Computed values

gas-phase reaction AlCl2(NEtMe) → AlCl2 + NEtMe / a collision-limit estimate on CCSD(T)//PBE0-D3(BJ) (remark: not checked against measurements) / upper-bound log10 k(p→∞) at 200 °C, with k in s⁻¹ -23.8 / upper-bound log10 k(p→∞) at 300 °C, with k in s⁻¹ -16.3 / upper-bound log10 k(p→∞) at 400 °C, with k in s⁻¹ -11.0
gas-phase reaction Hf(MeCp)(OH)3 → Hf(MeCp)(OH)2 + OH / a collision-limit estimate on PBE0-D3(BJ) (remark: not checked against measurements) / upper-bound log10 k(p→∞) at 200 °C, with k in s⁻¹ -37.0 / upper-bound log10 k(p→∞) at 300 °C, with k in s⁻¹ -27.5 / upper-bound log10 k(p→∞) at 400 °C, with k in s⁻¹ -20.8